Compound; Symmetry; Theory; Orbital-resolved DOS at EF for Zr 4d (eV⁻¹ per Zr atom); Orbital-resolved DOS at EF for Pd 4d (eV⁻¹ per Pd atom); Orbital-resolved DOS at EF for Si 3p (eV⁻¹ per Si atom)
PdZr4Si; P4/mcc; r2SCAN; 0.76; 0.14; 0.12